{"compound": "Sc₂Hf₂O₅Se₂", "space_group": "I4/mmm, #139", "method": "r2SCAN", "hole effective mass m_h* harmonically averaged over directions [m0]": 0.544}
{"compound": "Sc₂InAlN₄ (scandium indium aluminum nitride)", "space_group": "P2/m, #10", "method": "SG4", "ΔE_f [eV per atom]": -1.14}